{"compound": "wurtzite aluminum nitride", "space_group": "P6₃mc, hexagonal", "system": "ruthenium-for-aluminum substitution, charge -1, spin 1, about C3v symmetry, nucleus: N with 3 Al at 1.82 to 1.85 Å and 1 Ru at 2.12 Å, 2.12 Å from the atom with the most spin, mean of 3 alike", "method": "PBEsol on HSE06 geometries", "remark": "the ground state is unsure", "¹⁴N Fermi contact hyperfine constant [MHz]": 2.66, "¹⁴N anisotropic hyperfine constant b (A∥ = a + 2b) [MHz]": -1.58, "CQ(¹⁴N) [MHz]": 1.13, "net spin within the atom's Voronoi cell [electrons]": 0.128}